OH-terminated α-cristobalite SiO2(101) with 4.9 single Si-OH groups per nm², band of the O-H stretch of weakly hydrogen-bonded OH bonded to Si (the lower in wavenumber of 2 such; one mode per cell) at the reacting site before the step O-Hf(C5H5)2Cl* + H2O → O-Hf(C5H5)2(OH)* + HCl (earlier: HfCp2Cl2 binds at O-H and loses Cl as HCl), A_cell = 1.6 nm² by rev-vdW-DF2 (remark: not checked against measurements) -> IR intensity per cell from the dynamic dipole normal to the surface 100 km/mol